We ran vdW-DF2 on acetic acid adsorbed on bare Ni(100) (coverage 1.04 per nm², intact) and found that its shortest interfacial C-Ni bond, adsorbate C to substrate Ni is 2.03 Å.